Simulation summary

crystal & space group & method & remark & result \\
\hline
NaCuScCl6 & C2 & r2SCAN+U & - & enthalpy of formation -1.77 eV per atom \\
TmYO$_{4}$H$_{2}$ & Pm, No. 6 & HSE06 & 4f levels left out & calculated electronic band gap 5.76 eV \\
RbCmPo$_{2}$ & R$\bar{3}$m, No. 166 & r2SCAN+rVV10 & - & nearest-neighbour distance d(Cm–Po) 3.23 Å; shortest Rb–Po bond length 3.69 Å \\
BaCu2SbAs & P4/nmm & r2SCAN & metallic, and in good metals electrons carry most of the heat & bulk modulus divided by modulus of rigidity 2.16; v$_{l}$ 3.94 km s⁻¹; transverse elastic wave velocity v$_{t}$ 2.11 km s⁻¹; v$_{m}$ 2.35 km s⁻¹; T$_{Debye}$ 250 K; minimum lattice contribution to the thermal conductivity 0.58 W/(m·K) \\
Cr$_{2}$CoRbO$_{8}$ & P$\bar{1}$, No. 2 & r2SCAN + SOC & - & spin splitting of the valence band 0.00 meV; valence-band spin-splitting constant 0.00 eV Å; conduction band spin-splitting energy 0.00 meV; spin-splitting parameter α of the conduction band 0.00 eV Å \\
VNp$_{2}$Rb$_{3}$S$_{6}$ & C2/m, No. 12 & r2SCAN+rVV10 & - & ΔE$_{hull}$ 37 meV per atom; cohesive energy 4.68 eV per atom; mass density 5.15 g/cm^3; formation enthalpy with spin-orbit coupling -1.683 eV per atom \\
Cs3ClF6 & Immm & r2SCAN & - & effective mass of electrons 6.60 m_0 \\
BaMo2H8 & Cm & HSE06 & - & calculated electronic band gap 0.35 eV \\